model structure 2 for the SiO2-on-Si(001) system, Si atom (bonded to 4 O at 1.60 to 1.61 Å; 4.0 Å into the amorphous SiO2 from the interface) in a stack by hybrid DFT (HSE06) (remark: one small model of the interface) -> silicon partial atomic charge (IAO scheme, ground state) 1.84 e